Calculated properties

| crystal | space group | system | theory | remark | result |
|---|---|---|---|---|---|
| orthorhombic GaAl2Sb2As (100) | Imm2 | 6.4 Å film | r2SCAN meta-GGA | - | mean distance to the closest neighbouring atom 2.521 Å; vertical distance between the film's topmost and bottommost nuclei 4.830 Å; minimum atomic pair distance r_min 2.421 Å |
| Sc2VN3 | - | film with its surfaces parallel to the (10-10) planes, about 8 Å thick ({211} on the underlying cubic axes), with In for the outermost Sc | HSE06+D3(BJ)-ATM | - | net magnetization 0.12 μ_B/atom |
| orthorhombic ZrTiN (100) | Pmn21 | 7.8 Å film | DFT-LDA | - | average DOS within approximately ±0.2 eV of the Fermi level 0.836 states/eV per atom |
| rhombohedral ScAlN2 (11-20) | R-3m | 7.6 Å film | MACE-MPA-0 (machine-learned potential) | - | surface energy per unit area 2.36 J m⁻² |
| Ge6TeS5 | - | atomically thin sheet | GGA-PBE | - | VBM depth below vacuum 4.57 eV |
| GeSi2N4 | P21/m | (010) surface, 6.0 Å film | GGA-PBE | - | surface energy per unit area 2.30 J m⁻² |
| orthorhombic BaCl2 (001) | Pnma | 9.4 Å film | LAK | - | VBM depth below vacuum 7.29 eV |
| monoclinic TiTaGe2Si2 | C2 | - | PET-OMAD-S (machine-learned potential) | without LO-TO splitting | highest-frequency Γ mode without LO–TO splitting 376 cm⁻¹ |